{"compound": "In4PdIrSc2", "space_group": "Amm2, No. 38", "method": "DFT-r2SCAN", "interband part of Im ε(ω) at a photon energy of 0.5 eV": 53, "interband part of Im ε(ω) at a photon energy of 0.75 eV": 42, "interband part of Im ε(ω) at a photon energy of 1 eV": 31, "interband part of Im ε(ω) at a photon energy of 1.25 eV": 28, "interband part of Im ε(ω) at a photon energy of 1.5 eV": 23, "interband part of Im ε(ω) at a photon energy of 2 eV": 18}
{"compound": "Nb3Sr2TlO10", "space_group": "P4/mmm, No. 123", "method": "DFT-r2SCAN", "dNN(Nb–O) [Å]": 1.76, "dNN(Sr–O) [Å]": 2.62, "dNN(Tl–O) [Å]": 3.14}